r2SCAN+rVV10 with HSE06 band edges run on CaS(100)/Sb2S3(100) stack finished: valence offset (film less substrate) = 0.267 eV, conduction offset (film less substrate) = 1.88 eV
r2SCAN+rVV10 run on In(110) grown on BiOF(001) (remark: this method failed a lab check: work of separation) finished: work of separation = 0.389 J/m²
r2SCAN+rVV10 with HSE06 band edges run on KMgF3(100)/MgAl2C2(0001) stack finished: valence offset (film less substrate) = -6.44 eV, conduction offset (film less substrate) = 0.834 eV
r2SCAN+rVV10 with HSE06 band edges run on NaF(100)/Zn3Mo2O9(101) stack, fit 2 finished: valence offset (film less substrate) = -1.47 eV, conduction offset (film less substrate) = 2.96 eV
HSE06 + SOC run on In0.5625Al0.0625Ga0.375As/In0.125Al0.3125Ga0.5625As0.1875Sb0.8125 grown on InP(001) finished: electron barrier from the first layer into the second = 0.908 eV, hole barrier from the first layer into the second = -0.657 eV, computed first layer's gap = 0.691 eV, computed second layer's gap = 0.943 eV
r2SCAN+rVV10 run on BP(110) grown on c-BN(110) finished: work of separation = 1.04 J/m², shortest distance across = 1.70 Å, interface dipole = 0.341 eV
r2SCAN+rVV10 with HSE06 band edges run on WTeS/PtSeS bilayer (remark: this method failed a lab check: barrier for holes) finished: hole barrier from the lower sheet into the upper = -0.675 eV
r2SCAN+rVV10 with HSE06 band edges run on SiO2(110) [I-42d]/CsS(101) stack, fit 4 finished: valence offset (film less substrate) = -3.92 eV, conduction offset (film less substrate) = 1.21 eV
DFT (r2SCAN) run on Ca3CdZr2Ti2O12 (P42) finished: net moment = 0.00 μB per atom
r2SCAN+rVV10 with HSE06 band edges run on ZnO(10-10)/hexagonal MoTe2(0001) stack finished: valence offset (film less substrate) = -1.60 eV, conduction offset (film less substrate) = -0.282 eV
DFT (r2SCAN) run on Hf3P (I-4), (141) surface finished: surface energy = 2.04 J/m²
r2SCAN+rVV10 run on TiC(100) grown on Cu(110), fit 4 finished: work of separation = 2.31 J/m², shortest distance across = 2.01 Å, contact potential = -0.0267 eV